formula & case & functional & remark & Ga-I distance in the product between the atoms that were meant to bond [Å] \\
\hline
OH/H₂O-terminated GaN(0001) (3:1 ratio, one ligand on every top Ga) & etch step *Ga + *OH + HI(g) → *Ga-I + H2O(g) (HI turning OH into H2O), 1.05 nm² cell & r2SCAN+rVV10 & the polar slab has an unscreened field; the surface is metastable, as it has a lower form & 4.12 \\